DFT results

vdW-DF2 predicts that Ni9ZnSb2 in P4/mmm has a mean atomic volume of 13.5 Å³/atom.